Simulation summary

formula & case & method & remark & result \\
\hline
GaAlAs₂:Mg (P-4m2, 12.5% of Ga sites, [Mg] = 1.4×10²¹ cm⁻³) & ordered alloy, periodic array of neutral dopants, at the undoped r2SCAN lattice, no spin-orbit coupling & TASK on r2SCAN geometries & not checked against measurements & root-mean-square matrix element for hole scattering by dopants, multiplied by the cell volume, at wavevector transfer 0.78 Å⁻¹ and 0.23 eV from the band edge 53 eV Å³ \\
F-43m BP containing 6.7×10²⁰ cm⁻³ of Si_P defects (1.56% of P sites) & periodic array of neutral dopants, at the undoped r2SCAN lattice, no spin-orbit coupling & DFT (r2SCAN) & not checked against measurements & root-mean-square matrix element for hole scattering by dopants, multiplied by the cell volume, at wavevector transfer 0.60 Å⁻¹ and 0.33 eV from the band edge 30 eV Å³ \\